formula, case, theory, remark, spin moment change Δms of the FM slab on coating [μB per molecule]
pristine Ni(111), "ordered monolayer of the thiol C8H18S (R-SH → RS* + ½ H2, R = octyl), molecular coverage 4.81 nm⁻², 1 per periodic cell", rev-vdW-DF2, not checked against measurements; uncertain by about 0.2 μB, -0.4
pristine Co(0001), "ordered monolayer of the carboxylic acid C7H5F9O2 (R-COOH → RCOO* + ½ H2, R = 1H,1H,2H,2H-perfluorohexyl), molecular coverage 3.81 nm⁻², 2 per periodic cell", optB88-vdW on rev-vdW-DF2 geometries, not checked against measurements; uncertain by about 0.2 μB, -0.1